With HSE06, we obtain for MnAlB in P2/m a calculated bandgap of 0.00 eV.
Calculations on a two-dimensional crystal of ZrPtSe4 in C2/m (2-layer) with EV93 yield a calculated bandgap of 0.73 eV.
With HSE06, we obtain for Pb2HgSnSe4 in P2/m (remark: doubtful: the cells may differ in a second way, such as a distortion that only some of them made, so their differences needn't come from the stated change) a calculated bandgap of 0.00 eV.
Calculations on ordered In0.5Al0.5P0.75As0.25(11-20) in P3m1 (thickness t = 8.1 Å) with sX-LDA yield a calculated bandgap of 2.16 eV.